Task: estimate the DFT (LDA) result for P42/nmc tetragonal Hf₀.₅Zr₀.₅O₂ containing 6.25% silicon on the metal sites (polar-phase (001) in-plane lattice, ε_∥ = -3%, this phase in its lowest-energy epitaxial orientation, single quasirandom Hf₁₅Zr₁₅Si₂O₆₄ supercell) (remark: not checked against measurements; the tetragonal cell is distorted, and is tetragonal only on average).
Answer: ε_∞ (mean) 5.20

Q: What does DFT-r2SCAN give for tetragonal (P42/nmc) HfO2 with Mg on 6.25% of the cation sites and compensating vacancies on 3.12% of the O sites (stress-free, one quasi-random Hf30Mg2O62 cell) (remark: not checked against measurements; the tetragonal cell is distorted, and is tetragonal only on average)?
A: The ε_∞ (mean) is 4.58.

Q: What does r2SCAN+rVV10 give for tetragonal HfO₂ in P42/nmc with non-compensating O vacancies at 1.56% of the O sites (clamping: polar-phase (111) plane at +2% biaxial strain, orientation: lowest in energy for this phase, cell: Hf₃₂O₆₃) (remark: not checked against measurements; the tetragonal cell is distorted, and is tetragonal only on average)?
A: The ε_∞ (mean) is 4.84.

Task: estimate the DFT-r2SCAN result for the P21/c monoclinic phase of HfO₂ with Cr dopants at 6.25% of cation sites and charge-neutralizing O vacancies at 1.56% of sites (unstressed, disorder represented by a single Hf₃₀Cr₂O₆₃ quasirandom cell) (remark: not checked against measurements).
Answer: ε_∞ (mean) 4.57

Q: What does r2SCAN+rVV10 give for polar orthorhombic (Pca21) ZrO2 with Y on 6.25% of the cation sites, Sc on 6.25% of the cation sites and compensating vacancies on 3.12% of the O sites (stress-free, one quasi-random Zr28Y2Sc2O62 cell) (remark: not checked against measurements; a more distorted form of the stress-free polar phase is lower)?
A: The ε_∞ (mean) is 4.90.

Task: estimate the DFT-HSE06 result for polar orthorhombic (Pca21) Hf0.5Zr0.5O2 with Y on 12.5% of the cation sites and Nb on 12.5% of the cation sites (stress-free, one quasi-random Hf12Zr12Y4Nb4O64 cell) (remark: not checked against measurements).
Answer: ε_∞ (mean) 4.61

Q: What does r2SCAN+rVV10 give for Si:ZrO₂, tetragonal P42/nmc, 6.25% cation-site substitution with 3.12% O-site vacancies that are not charge-compensated (unstressed, disorder represented by a single Zr₃₀Si₂O₆₂ quasirandom cell) (remark: not checked against measurements)?
A: The ε_∞ (mean) is 5.38.

Task: estimate the DFT-HSE06 result for the P21/c monoclinic phase of ZrO₂ with Zn dopants at 9.38% of cation sites and charge-neutralizing O vacancies at 4.69% of sites (unstressed, disorder represented by a single Zr₂₉Zn₃O₆₁ quasirandom cell) (remark: not checked against measurements).
Answer: ε_∞ (mean) 4.38

Q: What does DFT-PBEsol give for cerium-doped ZrO₂ in the polar Pca2_1 phase, Ce on 12.5% of cation sites (unstressed, disorder represented by a single Zr₂₈Ce₄O₆₄ quasirandom cell) (remark: not checked against measurements)?
A: The ε_∞ (mean) is 5.83.

Task: estimate the DFT-PBEsol result for Al-doped tetragonal (P42/nmc) HfO₂ with Al on 6.25% of cation sites and compensating vacancies on 1.56% of O sites (polar-phase (111) in-plane lattice, ε_∥ = +1%, this phase in its lowest-energy epitaxial orientation, single quasirandom Hf₃₀Al₂O₆₃ supercell) (remark: not checked against measurements; the tetragonal cell is distorted, and is tetragonal only on average).
Answer: ε_∞ (mean) 5.01

Q: What does DFT-r2SCAN give for tetragonal (P42/nmc) Hf0.5Zr0.5O2 with Al on 3.12% of the cation sites, Y on 3.12% of the cation sites and compensating vacancies on 1.56% of the O sites (stress-free, one quasi-random Hf15Zr15AlYO63 cell) (remark: not checked against measurements; the tetragonal cell is distorted, and is tetragonal only on average)?
A: The ε_∞ (mean) is 4.79.

Q: What does DFT-HSE06 give for P42/nmc ZrO₂ with 12.5 cation% Si layered plane by plane into adjacent cation planes normal to the polar phase's b-axis (fully relaxed Zr₂₈Si₄O₆₄ supercell) (remark: not checked against measurements)?
A: The ε_∞ (mean) is 4.59.

Task: estimate the DFT-r2SCAN result for monoclinic (P21/c) ZrO2 with Sr on 6.25% of the cation sites and compensating vacancies on 3.12% of the O sites, with the dopants filling adjacent cation planes in turn, normal to the polar phase's c axis (stress-free, Zr30Sr2O62 cell) (remark: not checked against measurements).
Answer: ε_∞ (mean) 4.73

Q: What does r2SCAN+rVV10 give for La-doped tetragonal (P42/nmc) Hf₀.₅Zr₀.₅O₂ with La on 6.25% of cation sites and compensating vacancies on 1.56% of O sites (polar-phase (111) in-plane lattice, ε_∥ = -1%, this phase in its lowest-energy epitaxial orientation, single quasirandom Hf₁₅Zr₁₅La₂O₆₃ supercell) (remark: not checked against measurements; the tetragonal cell is distorted, and is tetragonal only on average)?
A: The ε_∞ (mean) is 4.86.

Q: What does DFT (LDA) give for Ca-doped tetragonal (P42/nmc) Hf₀.₅Zr₀.₅O₂ with Ca on 6.25% of cation sites and compensating vacancies on 3.12% of O sites (polar-phase (111) in-plane lattice, ε_∥ = -2%, this phase in its lowest-energy epitaxial orientation, single quasirandom Hf₁₅Zr₁₅Ca₂O₆₂ supercell) (remark: not checked against measurements; the tetragonal cell is distorted, and is tetragonal only on average)?
A: The ε_∞ (mean) is 5.19.

Q: What does r2SCAN+rVV10 give for Zn-doped tetragonal (P42/nmc) ZrO₂ with Zn on 3.12% of cation sites and compensating vacancies on 1.56% of O sites (unstressed, disorder represented by a single Zr₃₁ZnO₆₃ quasirandom cell) (remark: not checked against measurements)?
A: The ε_∞ (mean) is 5.06.

Task: estimate the DFT (LDA) result for cation-codoped polar orthorhombic ZrO₂ containing Si (6.25% of cation sites) and Ce (6.25% of cation sites) (unstressed, disorder represented by a single Zr₂₈Si₂Ce₂O₆₄ quasirandom cell) (remark: not checked against measurements).
Answer: ε_∞ (mean) 5.58

Q: What does DFT-HSE06 give for the P21/c monoclinic phase of HfO₂ with Pr dopants at 6.25% of cation sites and charge-neutralizing O vacancies at 1.56% of sites (unstressed, disorder represented by a single Hf₃₀Pr₂O₆₃ quasirandom cell) (remark: not checked against measurements)?
A: The ε_∞ (mean) is 4.24.

Task: estimate the DFT (LDA) result for monoclinic (P21/c) HfO2 with B on 6.25% of the cation sites and compensating vacancies on 1.56% of the O sites (stress-free, one quasi-random Hf30B2O63 cell) (remark: not checked against measurements).
Answer: ε_∞ (mean) 4.81

Q: What does DFT-PBEsol give for cation-codoped polar orthorhombic ZrO₂ containing Al (6.25% of cation sites) and W (3.12% of cation sites) (unstressed, disorder represented by a single Zr₂₉Al₂WO₆₄ quasirandom cell) (remark: not checked against measurements)?
A: The ε_∞ (mean) is 5.45.

Q: What does DFT (LDA) give for Y-doped tetragonal (P42/nmc) Hf₀.₂₅Zr₀.₇₅O₂ with Y on 12.5% of cation sites and compensating vacancies on 3.12% of O sites (unstressed, disorder represented by a single Zr₂₁Hf₇Y₄O₆₂ quasirandom cell) (remark: not checked against measurements)?
A: The ε_∞ (mean) is 5.32.

Task: estimate the DFT (LDA) result for La-doped tetragonal (P42/nmc) ZrO₂ with La on 6.25% of cation sites and compensating vacancies on 1.56% of O sites (unstressed, disorder represented by a single Zr₃₀La₂O₆₃ quasirandom cell) (remark: not checked against measurements).
Answer: ε_∞ (mean) 5.53

Q: What does DFT (LDA) give for cation-codoped polar orthorhombic ZrO₂ containing Gd (12.5% of cation sites) and Ta (12.5% of cation sites) (unstressed, disorder represented by a single Zr₂₄Gd₄Ta₄O₆₄ quasirandom cell) (remark: not checked against measurements)?
A: The ε_∞ (mean) is 5.50.

Q: What does DFT (LDA) give for Ce-doped m-Hf₀.₅Zr₀.₅O₂ (P21/c), 12.5 cat% Ce (unstressed, disorder represented by a single Hf₁₄Zr₁₄Ce₄O₆₄ quasirandom cell) (remark: not checked against measurements)?
A: The ε_∞ (mean) is 5.43.

Q: What does DFT-PBEsol give for tetragonal (P42/nmc) HfO2 with Nd on 6.25% of the cation sites and compensating vacancies on 1.56% of the O sites (clamped to the polar phase's (111) plane at +2% biaxial strain, in its own lowest orientation, one quasi-random Hf30Nd2O63 cell) (remark: not checked against measurements; the tetragonal cell is distorted, and is tetragonal only on average)?
A: The ε_∞ (mean) is 5.06.

Task: estimate the DFT-HSE06 result for monoclinic (P21/c) ZrO2 with Gd on 12.5% of the cation sites, Ti on 6.25% of the cation sites and compensating vacancies on 3.12% of the O sites (stress-free, one quasi-random Zr26Gd4Ti2O62 cell) (remark: not checked against measurements).
Answer: ε_∞ (mean) 4.42

Q: What does DFT-r2SCAN give for tetragonal (P42/nmc) HfO2 with Sc on 9.38% of the cation sites and P on 9.38% of the cation sites (stress-free, one quasi-random Hf26Sc3P3O64 cell) (remark: not checked against measurements; the tetragonal cell is distorted, and is tetragonal only on average; the cell is held, and may deform if free)?
A: The ε_∞ (mean) is 4.50.

Q: What does DFT (LDA) give for cation-codoped polar orthorhombic ZrO₂ containing Al (3.12% of cation sites) and Ta (3.12% of cation sites) (unstressed, disorder represented by a single Zr₃₀AlTaO₆₄ quasirandom cell) (remark: not checked against measurements)?
A: The ε_∞ (mean) is 5.48.

Task: estimate the DFT (LDA) result for Ba-doped tetragonal (P42/nmc) ZrO₂ with Ba on 3.12% of cation sites and compensating vacancies on 1.56% of O sites (polar-phase (001) in-plane lattice, ε_∥ = -3%, this phase in its lowest-energy epitaxial orientation, single quasirandom Zr₃₁BaO₆₃ supercell) (remark: not checked against measurements).
Answer: ε_∞ (mean) 5.54

Task: estimate the r2SCAN+rVV10 result for ZrO₂ in the monoclinic P21/c phase, La substituting on 6.25% of cation sites and H on 3.12% of anion sites (unstressed, disorder represented by a single Zr₃₀La₂O₆₂H₂ quasirandom cell) (remark: not checked against measurements).
Answer: ε_∞ (mean) 4.90

Q: What does DFT (LDA) give for the polar Pca2₁ phase of Hf₀.₅Zr₀.₅O₂ with 6.25 cat.% Ni and compensating vacancies on 3.12% of O sites (unstressed, disorder represented by a single Hf₁₅Zr₁₅Ni₂O₆₂ quasirandom cell) (remark: not checked against measurements; the gap is narrow, which makes responses unsure)?
A: The ε_∞ (mean) is 5.42.

Q: What does DFT-r2SCAN give for (Gd, Ta) co-doped monoclinic Hf₀.₅Zr₀.₅O₂ (P21/c) with 3.12% Gd and 3.12% Ta on the cation sites (unstressed, disorder represented by a single Hf₁₅Zr₁₅GdTaO₆₄ quasirandom cell) (remark: not checked against measurements)?
A: The ε_∞ (mean) is 4.72.